Simulation summary

Within DFT-HSE06, Ga2PtLi (space group Fm-3m) (crystal structure from r2SCAN) is found to have a mean Fermi velocity vF of 13.2 ×10⁵ m/s.
Within DFT-r2SCAN, the (Bi_{Si} + C_{Si}) complex in diamond cubic Si (charge 0, C3v symmetry, atom: the defect's C, with 3 Si and 1 Bi as neighbours) is found to have an on-site force constant along the stiffest axis (all other atoms fixed) of 17.7 eV/Å², a middle eigenvalue of the on-site force-constant matrix with all other atoms held fixed of 17.1 eV/Å² and an on-site IFC (softest axis, other atoms fixed) of 4.75 eV/Å².
Within rev-vdW-DF2, Sc substituting for one Si atom at a depth of 4.9 Å in Ni/Si-terminated NiSi(111) (lattice constants ordered b < a < c) is found to have a vertical position of Sc above the clean surface's outermost atoms of -4.68 Å, an off-site relaxation distance of scandium of 0.33 Å, a shortest d(Sc–Ni) of 2.45 Å, a shortest d(Sc–Si) of 2.80 Å, a Bader charge of the scandium atom of 1.41 e and a maximum atomic displacement d_max in the host of 0.44 Å.
Within ωB97X-D3(BJ), gaseous MoPhCl5⁻ (doublet, anion of: pentachloro(phenyl)molybdenum) is found to have a Mo–C distance (center to ligand) of 2.165 Å, a minimum center–ligand bond length r(Mo–Cl) of 2.287 Å, a longest center-to-ligand Mo–Cl distance of 2.352 Å, a smallest angle subtended at molybdenum by its carbon and chlorine neighbours of 77 deg, a widest C–Mo–Cl angle of 161 deg and a smallest chlorine–molybdenum–chlorine angle of 84 deg.